First-principles data

1. c-Si, substitutional Zn dopant (Zn_Si), charge -1, spin 1/2, about Cs symmetry, nucleus: Si with 4 Si at 2.36 to 2.37 Å, 3.81 Å from the atom with the most spin, mean of 2 alike: HSE06 (remark: the isotropic part lacks core polarization) ²⁹Si principal hyperfine coupling constant (smallest in magnitude) -11.3 MHz, intermediate-magnitude principal value of the ²⁹Si hyperfine tensor -11.9 MHz, largest-magnitude principal value of the ²⁹Si hyperfine tensor -26.3 MHz
2. 4H-CSi [P6_3mc], C vacancy adjacent to a substitutional Ti impurity at the Si site (V_C–Ti_Si), 4H polytype, charge +1, spin 1/2, on the hexagonal site of C and the quasi-cubic site of Si, about Cs symmetry, nucleus: Si with 4 C at 1.89 to 1.91 Å, 3.37 Å from the atom with the most spin: HSE06 (remark: the isotropic part lacks core polarization) ²⁹Si principal hyperfine coupling constant (smallest in magnitude) -13.0 MHz, intermediate-magnitude principal value of the ²⁹Si hyperfine tensor -13.0 MHz, largest-magnitude principal value of the ²⁹Si hyperfine tensor -15.3 MHz
3. alpha-quartz O2Si, O vacancy adjacent to a substitutional Ge impurity at the Si site (V_O–Ge_Si), charge -1, spin 1/2, about C1 symmetry, nucleus: Si with 4 O at 1.57 to 1.63 Å, 3.27 Å from the atom with the most spin: HSE06 (remark: a lower, rearranged state exists; the isotropic part lacks core polarization) ²⁹Si principal hyperfine coupling constant (smallest in magnitude) -30.2 MHz, intermediate-magnitude principal value of the ²⁹Si hyperfine tensor -30.4 MHz, largest-magnitude principal value of the ²⁹Si hyperfine tensor -37.8 MHz
4. β-N4Si3, Si vacancy (V_Si), charge 0, spin 1, about Cs symmetry, nucleus: Si with 4 N at 1.70 to 1.74 Å, 1.7 Å from the atom with the most spin, mean of 2 alike: HSE06 (remark: the isotropic part lacks core polarization) ²⁹Si principal hyperfine coupling constant (smallest in magnitude) 15.1 MHz, intermediate-magnitude principal value of the ²⁹Si hyperfine tensor 16.4 MHz, largest-magnitude principal value of the ²⁹Si hyperfine tensor 16.5 MHz